DFT results

r²SCAN + T-matrix run on rutile SnO2 (P42/mnm), vacancy on O's site, neutral (remark: not checked against measurements; a lower structure may have been missed; this charge state may not be the stable one) finished: phonon-scattering resonance frequency f_res = 1.9 THz
PBEsol (partly with r²SCAN force constants) + T-matrix run on beta-silicon nitride, Sb replacing Si (SbSi), charge -1, Sb relaxed off the site, like an interstitial beside a vacancy (remark: not checked against measurements; the defect's scattering is probably a little low; a weak resonance can come from the cell's size; this method makes the pure crystal's conductivity far too high) finished: phonon-scattering resonance frequency f_res = 3.1 THz
r²SCAN + T-matrix run on alpha-alumina (R-3c, No. 167), Bi-for-Al substitution, charge-neutral (remark: not checked against measurements) finished: phonon-scattering resonance frequency f_res = 2.9 THz
PBEsol (partly with r²SCAN force constants) + T-matrix run on cubic BAs (F-43m), Ge on B's site, charge +1 (remark: not checked against measurements; from a small supercell, whose images affect the defect strongly) finished: phonon-scattering resonance frequency f_res = 3.5 THz